First-principles data

| crystal | symmetry | case | theory | remark | result |
|---|---|---|---|---|---|
| Pt4S3Se5 | Cm | sheet, 2 layers | rVV10 | - | calculated energy gap 0.46 eV |
| monoclinic TiNbWAl9 | Cm | tantalum on the niobium site (TaNb), 1 in 5 | DFT-r2SCAN | - | density of states within about 0.4 eV of the Fermi energy 0.219 states/eV per atom |
| monoclinic AlNbO4 | P2/c | neutral niobium antisite on the aluminum site (NbAl), 48-atom cell, from the pure elements | DFT-PBEsol | - | E_f 2.62 eV |
| monoclinic Sn4PtS3Se7 | Cm | - | rVV10 | - | cell volume per atom 25.0 Å3/atom |
| FeF3 | I41/amd | Mg substituting for Fe, 1 in 8 | r2SCAN+rVV10 | doubtful: the moment doesn't fit the electron count, so bands are partly filled on this k-mesh | net spin magnetic moment per cell 4.799 μ_B; largest local spin magnetic moment μ_spin 4.153 μ_B |
| orthorhombic BaCaPb4 | Pnma | - | PET-MAD-S 1.6 (machine-learned potential) | doubtful: the cell and its end members may not have kept one structure | ΔE_mix vs. Pnma BaPb2 and Pnma CaPb2 7.573 meV per atom |
| andalusite (Al2SiO5) | - | lead on the aluminum site (PbAl) (5-fold site), 1 in 8 | r2SCAN+rVV10 | - | net spin magnetic moment per cell 1 μ_B; largest local spin magnetic moment μ_spin 0.191 μ_B |
| CaTlBr3 | - | indium on the calcium site (InCa) in a sheet, 1 in 6 | DFT-r2SCAN | - | net spin magnetic moment per cell 1 μ_B; largest local spin magnetic moment μ_spin 0.386 μ_B |
| trigonal TiSn3S6Te2 | P3m1 | neutral vacant sulfur site (VS) (site 5 of 6), 36-atom cell | DFT-r2SCAN | - | density of states within about 0.4 eV of the Fermi energy 0.262 states/eV per atom |
| Sc4PtNi3 | R-3m | - | DFT-PBEsol | - | cell volume per atom 15.8 Å3/atom |
| NaCl-type InAs | - | gold on the indium site (AuIn), 1 in 27 | optB88-vdW | doubtful: it includes the strain energy of another functional's geometry | substitution energy 0.58 eV |
| rhombohedral Y2CBr2 | R-3m | silicon on the carbon site (SiC), 1 in 7 | rVV10 | - | calculated largest energy gap near the Fermi level 0.659 eV; calculated energy gap between occupied and unoccupied states 0.659 eV |
| hexagonal SrPtZn | P63/mmc | gallium on the zinc site (GaZn), 1 in 8 | DFT-HSE06 | doubtful: it includes the strain energy of another functional's geometry | substitution energy -0.43 eV |
| orthorhombic Ca2YAu2AgIn3 | Amm2 | - | MACE-MPA-0 (machine-learned potential) | - | lowest optical-branch frequency at the BZ center (negative for an imaginary mode) 56.94 1/cm |
| (010) monoclinic Ge6TeSe5 surface | Cm | 11.9 Å film | DFT-PBEsol | - | conduction band minimum below the vacuum level 4.15 eV |
| monoclinic In6AlP3As4 | Cm | silicon on the arsenic site (SiAs) (site 4 of 4), 1 in 12 | AM05 | doubtful: it includes the strain energy of another functional's geometry | substitution energy 0.98 eV |